First-principles data

| compound | space group | system | theory | bandgap of the input band structure (HSE06 with SOC) [eV] |
|---|---|---|---|---|
| Bi2In4S9 | P21/m | - | r2SCAN's bands fitted to HSE06's (with spin-orbit coupling) | 2.17 |
| TlBiTe2 | R3m | temperature: 300, bands: hse06, carriers: electrons, doping: 19 | r2SCAN's bands fitted to HSE06's (with spin-orbit coupling) | 0.26 |
| rhombohedral NaBiTeSe | R-3m, no. 166 | - | r2SCAN's bands fitted to HSE06's (with spin-orbit coupling) | 0.96 |
| cubic Au3TaTe4 | P-43m, no. 215 | temperature: 300, bands: hse06, carriers: holes, doping: 19 | r2SCAN's bands fitted to HSE06's (with spin-orbit coupling) | 1.66 |
| MgAl2SnSb4 | I-4 | temperature: 600, bands: hse06, carriers: electrons, doping: 19 | r2SCAN's bands fitted to HSE06's (with spin-orbit coupling) | 0.69 |
| LiTiPdIn | F-43m | temperature: 600, bands: hse06, carriers: holes, doping: 19 | r2SCAN's bands fitted to HSE06's (with spin-orbit coupling) | 0.82 |
| orthorhombic CsNaGa2Sb8 | Pmn21, no. 31 | temperature: 600, bands: hse06, carriers: electrons, doping: 19 | r2SCAN's bands fitted to HSE06's (with spin-orbit coupling) | 0.74 |
| monoclinic PbSn3Se4 | P21/m, no. 11 | temperature: 900, bands: hse06, carriers: electrons, doping: 19 | r2SCAN's bands fitted to HSE06's (with spin-orbit coupling) | 1.01 |
| Hg3Zn4Se7 | P63 | temperature: 900, bands: hse06, carriers: electrons, doping: 19 | r2SCAN's bands fitted to HSE06's (with spin-orbit coupling) | 1.06 |
| sulvanite-type copper tantalum telluride | - | temperature: 600, bands: hse06, carriers: holes, doping: 19 | r2SCAN's bands fitted to HSE06's (with spin-orbit coupling) | 1.72 |
| orthorhombic CsSn2GeSb3 | Pnma, no. 62 | temperature: 900, bands: hse06, carriers: electrons, doping: 19 | r2SCAN's bands fitted to HSE06's (with spin-orbit coupling) | 0.62 |
| hexagonal Ba3GaN3 | P63/m, no. 176 | temperature: 900, bands: hse06, carriers: electrons, doping: 19 | r2SCAN's bands fitted to HSE06's (with spin-orbit coupling) | 1.18 |
| monoclinic CdZn2O3 | Cc, no. 9 | - | r2SCAN's bands fitted to HSE06's (with spin-orbit coupling) | 1.72 |
| stannite-type Cu2CdSiTe4 | - | temperature: 300, bands: hse06, carriers: holes, doping: 19 | r2SCAN's bands fitted to HSE06's (with spin-orbit coupling) | 1.09 |
| half-Heusler ZrPdPb | F-43m, no. 216 | temperature: 900, bands: hse06, carriers: holes, doping: 19 | r2SCAN's bands fitted to HSE06's (with spin-orbit coupling) | 0.48 |
| rhombohedral Cs2NaPt3IrTe6 | R-3m, no. 166 | temperature: 300, bands: hse06, carriers: holes, doping: 19 | r2SCAN's bands fitted to HSE06's (with spin-orbit coupling) | 1.43 |
| NaCu2AsSe4 | I-42m | temperature: 600, bands: hse06, carriers: holes, doping: 19 | r2SCAN's bands fitted to HSE06's (with spin-orbit coupling) | 1.19 |
| tetragonal Zn2AuGaTe4 | I-42m, no. 121 | temperature: 900, bands: hse06, carriers: electrons, doping: 19 | r2SCAN's bands fitted to HSE06's (with spin-orbit coupling) | 1.08 |
| stannite Cu2ZnSiTe4 | I-42m, no. 121 | temperature: 600, bands: hse06, carriers: electrons, doping: 19 | r2SCAN's bands fitted to HSE06's (with spin-orbit coupling) | 0.92 |
| tetragonal RbIn5Te8 | I-4m2, no. 119 | temperature: 600, bands: hse06, carriers: holes, doping: 19 | r2SCAN's bands fitted to HSE06's (with spin-orbit coupling) | 1.17 |
| orthorhombic Sr3As4 | Fdd2, no. 43 | temperature: 600, bands: hse06, carriers: electrons, doping: 19 | r2SCAN's bands fitted to HSE06's (with spin-orbit coupling) | 1.17 |
| tetragonal CdZnSb4 | P41, no. 76 | temperature: 600, bands: hse06, carriers: electrons, doping: 19 | r2SCAN's bands fitted to HSE06's (with spin-orbit coupling) | 1.13 |
| tetragonal Ba4Bi2O | I4mm, no. 107 | - | r2SCAN's bands fitted to HSE06's (with spin-orbit coupling) | 0.49 |
| rhombohedral SnGeSe2 | R3m, no. 160 | temperature: 900, bands: hse06, carriers: electrons, doping: 19 | r2SCAN's bands fitted to HSE06's (with spin-orbit coupling) | 0.69 |